{"compound": "orthorhombic FeO3Yb", "method": "PBEsol", "spin polarisation near the Fermi level [%]": -66.17, "largest spin moment on one atom [μB]": 2.358}
{"compound": "N2SnZn", "space_group": "P21/c", "method": "rev-vdW-DF2", "energy relative to the R3m structure [meV/atom]": -34.98}